First-principles data

Al2NbHf3 (P-3m1) by r²SCAN => ρλ along the worst axis 20.5 ×10⁻¹⁶ Ω m²
ZnBa4 (I4/mmm) by r²SCAN => average volume per atom 52.5 Å³ per atom
InPt7Si2 (I4/mmm) by r²SCAN => ε_2 at 3 eV excluding the intraband (Drude) term 12, ε_2 at 5 eV excluding the intraband (Drude) term 7.2
Pt2CoNb (Pmmn) by r²SCAN => average volume per atom 14.7 Å³ per atom
IrMn2S6 (P-1) by r2SCAN+rVV10 => bulk-to-shear modulus ratio 1.72, v_l 3.90 km/s, transverse acoustic velocity 2.23 km/s, average acoustic velocity 2.48 km/s, Debye temperature T_D 279 K, minimum lattice contribution to the thermal conductivity 0.66 W/(m·K)
AuPd4Se8 (F-43m) by r²SCAN => average volume per atom 22.8 Å³ per atom
InErPbCl6 (P-31c) by r2SCAN+rVV10 => V_zz(Cl) -4.98 ×10²¹ V/m², EFG asymmetry parameter η at the Cl site 0.25, Cl quadrupolar coupling magnitude 9.83 MHz, maximum chlorine nuclear quadrupole resonance (NQR) frequency 4.97 MHz
RbSrUO4 (I4mm) by r2SCAN+U shifted to the HSE06 gap => long-wavelength refractive index 1.87, ion-clamped dielectric constant 3.51, refractive index n (λ = 589 nm) 1.91, Δn (long-wavelength limit) 0.090, birefringence Δn at 589 nm 0.093, constringence 37
Al7Pd16Zr6 (Fm-3m) by r²SCAN => N_4d(E_F) of Zr in states/(eV·Zr atom) 0.90, N_4d(E_F) of Pd in states/(eV·Pd atom) 0.21, N_3p(E_F) of Al in states/(eV·Al atom) 0.50
AgSrBa (I4mm) by r²SCAN => total magnetic moment per atom 0.04 μ_B/atom
ordered PbSe0.2S0.8 (C2/m) by r2SCAN+rVV10 => occupied S 3p band centre relative to the VBM -2.74 eV
TiNi2Na2S4 (C2/m) by r²SCAN => V_zz(Na) -0.45 ×10²¹ V/m², EFG asymmetry parameter η at the Na site 0.28, Na quadrupolar coupling magnitude 1.13 MHz, maximum sodium nuclear quadrupole resonance (NQR) frequency 0.571 MHz, V_zz(Ni) 3.34 ×10²¹ V/m², EFG asymmetry parameter η at the Ni site 0.69
Ca4IrGa (C2/c) by r²SCAN => reflectance at 450 nm 46 %, reflectance at 550 nm 55 %, reflectance at 633 nm 59 %, reflectance at 650 nm 60 %
ordered Sr0.5Ca0.5SnO3 (Pmn21) by r2SCAN shifted to the HSE06 gap => E_onset (direct absorption, α = 1/μm) 4.20 eV, calculated offset of the absorption onset above the band gap 0.37 eV, E_onset (direct absorption, α = 10/μm) 4.68 eV, direct absorption coefficient at 589 nm 0.00 per μm, limiting efficiency of a 0.5-micrometre-thick solar cell based on the direct absorption spectrum 0.0 %
UCdRb2Te4 (P2/m) by HSE => calculated smallest direct band-gap energy E_g,dir 1.60 eV
ordered Ti2Ge0.5Si0.5 (P4/mcc) by r²SCAN => shear elastic modulus 105 GPa, modulus of elasticity 253 GPa, negative ratio of transverse to axial strain 0.21, theoretical density 5.12 g/cm3, bulk modulus B 144 GPa, A_U 0.18
CrAgSrF6 (P21/c) by r2SCAN+U => hole effective mass at 2° from the a axis 6.4 m_e, effective mass of holes in the b direction 17 m_e, hole eff. mass (2° from ab-plane normal) 40 m_e
Ni2Cu3In (P6/mmm) by r²SCAN => electronic DOS at the Fermi energy 0.47 per eV per atom
C15H18O2 (P-1) by r2SCAN+rVV10 => average volume per atom 9.0 Å³ per atom
Zn4HfMg3 (I4/mmm) by r²SCAN => reflectance at 450 nm 57 %, reflectance at 550 nm 60 %, reflectance at 633 nm 62 %, reflectance at 650 nm 63 %
CoWB (P21/m) by r²SCAN => ε_2 at 0.5 eV excluding the intraband (Drude) term 55, ε_2 at 0.75 eV excluding the intraband (Drude) term 41, ε_2 at 1 eV excluding the intraband (Drude) term 38, ε_2 at 1.25 eV excluding the intraband (Drude) term 35, ε_2 at 1.5 eV excluding the intraband (Drude) term 39, ε_2 at 2 eV excluding the intraband (Drude) term 33
KGdGeS4 (P21) by r2SCAN+rVV10 shifted to the HSE06 gap => refractive index at 589 nm for light polarized nearly perpendicular to the ab plane 2.24, RI at 589 nm (along b) 2.31, n (λ = 589 nm, E at 4° to a) 2.37
La2CuAgAs2O2 (P-4m2) by r²SCAN => As quadrupolar coupling magnitude 16.3 MHz, maximum arsenic nuclear quadrupole resonance (NQR) frequency 8.17 MHz
Ni2Y5Te (I4/mcm) by r²SCAN => absorption cross section per particle volume (C_abs/V) for a small sphere immersed in water, 400 to 700 nm 21 μm²/μm³, absorption cross section per particle volume (C_abs/V) for a small sphere immersed in water, 700 to 1350 nm 6.3 μm²/μm³